DFT results

| Crystal | Symmetry | Case | Functional | Remark | Result |
|---|---|---|---|---|---|
| Si• dangling bond, back-bonded to O, O and Ge, near the SiO2/Ge(001) interface | - | 1.1 Å from interface 2 on the amorphous SiO2 side | HSE06 | one site in one model | net spin polarization N↑ − N↓ in charge state -1 0.00 Bohr magnetons; shortest bond length of the Si atom, to O, charge state -1 1.662 Å; atomic charge of Si in the intrinsic atomic orbital basis, charge state -1 0.76 e |
| Sc-doped polar orthorhombic HfO2 (Pca2₁) with Sc on 6.25% of cation sites and charge-compensating vacancies on 1.56% of O sites | - | biaxially strained (+2%) (111) film, single Hf30Sc2O63 SQS, coherent polarization reversal through the tetragonal structure | r2SCAN+rVV10 | - | mean anion travel with respect to the cation sublattice 0.501 Å; effective anion charge averaged over the switching path -1.94 e |
| hexagonal La2O3 | P-3m1, #164 | Hf–Hf defect pair (Hf_{La}–Hf_{La}), charge +1, spin 1/2, about C1 symmetry, nucleus: Hf with 6 O at 2.10 to 2.15 Å, part of the defect, 3.96 Å from the atom with the most spin | DD-PBE0 on HSE06 geometries | this charge is never the stable one | site spin magnetisation (Voronoi-cell integration) 0.005 electrons |
| amorphous 1:3:2 indium-gallium-zinc oxide | - | Ga atom (bonded to 5 O; 3.73 Å from the defect) at an O vacancy (charge 0; the missing O was bonded to 1 In and 2 Ga; nearest metals Ga at 1.6 Å, Ga at 1.8 Å, In at 2.5 Å, Ga at 3.0 Å and Zn at 3.2 Å) | r²SCAN | not checked against measurements; a learned potential made the glass; with the core hole its sign may differ | initial-state Ga 1s core-level binding energy shift relative to the Ga average in the defect-free film 0.01 eV; change in the atom's initial-state Ga 1s binding energy on introducing the defect 0.15 eV |